[HSE06@PBE] YGaAlN₃ (P2₁): calculated Eg^dir = 3.861 eV
[HSE06@PBE] Ag₂HfWO₆ (C2): calculated Eg^dir = 2.909 eV
[GW (G0W0@PBE)] Sn₂ZrGeO₈ (Pmm2): calculated Eg^dir = 1.669 eV
[r²SCAN] Ga₄Te₃Se (P3m1), uniaxial strain ∥ [0001]: +3%: calculated Eg^dir = 0.923 eV